Calculated properties

| Crystal | Space group | System | Functional | Remark | Result |
|---|---|---|---|---|---|
| α-cristobalite SiO2(101) with 4.9 single silanols per nm² | - | Cu atom (in CuH3N2; bonded to N, and to O of the surface) of the adsorbed product of the step O-Cu(hfac)* + N2H4 → O-Cu(NHNH2)* + Hhfac (earlier: Cu(hfac)2 binds at O-H and loses hfac as Hhfac), coverage 0.61 per nm² | r²SCAN+rVV10 | the product may have lower forms | bond distance R(Cu–N) 1.80 Å; r(Cu_ads–O_surf) 1.82 Å; height z (z = 0 at the top heavy atom of the adsorbate-free surface) 0.7 Å |
| monoclinic hafnium oxide | #14 | Si–Si defect pair ($\mathrm{Si_{Hf}}$–$\mathrm{Si_{Hf}}$), ground-state configuration in each charge state | DD-r²SCAN | not checked against measurements | relaxation volume (charge state -2, electron reservoir at the VBM) 8.4 Å³; V$_{rel}$ (q = -2, E$_{F}$ = CBM) 5.9 Å³; ∂E^f/∂ε$_{biax}$, (001) plane, tensile ε > 0, q = -2, E$_{F}$ = VBM 32 meV/%; strain sensitivity of the charged-state formation energy at the VBM, q = -2, uniaxial tensile stress along [100], signed per unit tensile strain -131 meV/% |